formula & symmetry & system & theory & Si nearest-neighbour distance at the dislocation core (q = 0) [Å] & net atomic charge of Si at the dislocation core from Löwdin population analysis, charge state 0 [e] & distance of the lowest-energy site from the dislocation core centre, charge state 0 [Å] & excess Voronoi cell volume in the defect-free core at its preferred segregation site (charge state 0) [%] \\
\hline
Ge & Fd-3m & Si on Ge's site at the perfect screw dislocation, Burgers vector 1/2⟨110⟩, line along ⟨110⟩, core structure: glide set, reconstructed with a double period, one defect per 16.1 Å of line & DFT (r2SCAN) & 2.37 & 0.14 & 4.3 & -3.3 \\